With SCAN, we obtain for bismuth at the lead position (Bi_Pb) in PbSiGe2 (R3m) (1/7 substitution) an electronic DOS in a window of about ±0.4 eV centered on the Fermi energy of 0.178 states/eV per atom.

With SCAN, we obtain for a neutral Ru vacancy in RuBr3 (P63/mcm) (24-atom cell) (remark: doubtful) an electronic DOS in a window of about ±0.4 eV centered on the Fermi energy of 0.813 states/eV per atom.

Calculations on Al4HfZrC5 (R3m) with optB88-vdW yield an electronic DOS in a window of about ±0.4 eV centered on the Fermi energy of 0.156 states/eV per atom.

With rSCAN, we obtain for MoGeSi (I4mm) an electronic DOS in a window of about ±0.4 eV centered on the Fermi energy of 0.153 states/eV per atom.